DFT results

Task: estimate the GGA-PBE result for SrHfS3 (Pm-3m).
Answer: hole mass (harmonic mean over directions) 0.589 m_e, shear modulus (Hill average) 41.08 GPa, Young's modulus (Hill average) 105.0 GPa, elastic constant C11 157.9 GPa and elastic constant C12 39.28 GPa

Q: What does r2SCAN meta-GGA give for Ti3ZrSr4O12 (Pmmm) (+1% biaxial strain in the (010) plane) (remark: doubtful)?
A: The hole mass (harmonic mean over directions) is 1.274 m_e.

Task: estimate the SCAN result for NbTaCs2O6 (Pmm2) (remark: doubtful).
Answer: hole mass (harmonic mean over directions) 1.589 m_e

Q: What does r2SCAN meta-GGA give for BiZrBaNaO6 (P4/nmm) (-0.5% uniaxial strain along [110]) (remark: doubtful)?
A: The hole mass (harmonic mean over directions) is 1.438 m_e.

Task: estimate the GGA-PBEsol result for In3GaO6 (R3) (remark: doubtful).
Answer: hole mass (harmonic mean over directions) 1.661 m_e

Q: What does DFT-LDA give for ScY2AlO6 (R3) (remark: doubtful)?
A: The hole mass (harmonic mean over directions) is 1.970 m_e.

Task: estimate the PBEsol+D3(BJ) result for InAlLi2Te4 (I-4).
Answer: hole mass (harmonic mean over directions) 0.434 m_e

Q: What does DFT-LDA give for Cs6OBr4 (R-3c) (remark: doubtful)?
A: The hole mass (harmonic mean over directions) is 6.413 m_e.

Task: estimate the GGA-PBEsol result for BaSrZrTiO6 (Pmm2) (remark: doubtful).
Answer: hole mass (harmonic mean over directions) 1.257 m_e

Q: What does GLLB-SC give for Pb2STe (Pmm2) (-3% biaxial strain in the (100) plane) (remark: doubtful)?
A: The hole mass (harmonic mean over directions) is 0.229 m_e.

Q: What does r2SCAN meta-GGA give for PdCs2I6 (I4/mmm) (-0.5% biaxial strain in the (001) plane)?
A: The hole mass (harmonic mean over directions) is 0.969 m_e.

Task: estimate the rev-vdW-DF2 result for PbGe3Se4 (Pm) (+1.5% biaxial strain in the (001) plane).
Answer: hole mass (harmonic mean over directions) 0.922 m_e, energy relative to the unstrained cell 2.657 meV/atom and mean in-plane stress, positive in tension 1.174 GPa

Task: estimate the RPBE result for Al2TlKF8 (Cmmm).
Answer: hole mass (harmonic mean over directions) 1.520 m_e

Q: What does WC give for KBiZrTiO6 (Cm)?
A: The hole mass (harmonic mean over directions) is 0.969 m_e.

Task: estimate the GGA-PBEsol result for Zn3Mg2O5 (Imm2) (-1% biaxial strain in the (001) plane).
Answer: hole mass (harmonic mean over directions) 1.163 m_e, energy relative to the unstrained cell 0.815 meV/atom and mean in-plane stress, positive in tension -1.032 GPa

Q: What does r2SCAN meta-GGA give for Ge3Sn3N8 (Cc) (remark: doubtful)?
A: The hole mass (harmonic mean over directions) is 1.597 m_e.